DFT results

We ran r²SCAN on Hf2ZrZnN (space group Cmcm) and found that its Drude plasma frequency is 3.74 eV, its Fermi velocity vF (rms) is 3.61 ×10⁵ m/s, its ρ·λ is 14.3 ×10⁻¹⁶ Ω m², its smallest principal plasma frequency is 2.51 eV, its highest plasma frequency ωp in any direction is 5.31 eV and its product of bulk resistivity and mean free path (ρ0λ) along the optimal axis is 8.24 ×10⁻¹⁶ Ω m².